DFT results

InI3 (indium iodide) in P21/c, under biaxial strain of +3% in the (001) plane | DFT-LDA | energy relative to the unstrained structure: 3.517 meV atom⁻¹ | average in-plane stress (σxx + σyy)/2 (tensile > 0): 0.445 GPa
Ba2BiNbO6 (barium bismuth niobium oxide) in P4/mmm | WC | volume per atom: 15.7 A^3/atom